{"formula": "CdHgSTe", "sg": "R3m", "xc": "GGA-PBEsol", "K_0 [GPa]": 48}
{"formula": "Hf2Zr2NbC3N2", "sg": "Imm2", "xc": "PET-MAD-S 1.6 (machine-learned potential)", "K_0 [GPa]": 229}